Computed values

At the PET-MAD-S 1.6 (machine-learned potential) level, Zn2BN2Cl (C2/c) shows an incompressibility of 94 GPa.
According to MACE-MPA-0 (machine-learned potential), trigonal intermetallic Y3AuZn2 (#164) has an average volume per atom of 23.2 Å^3/atom.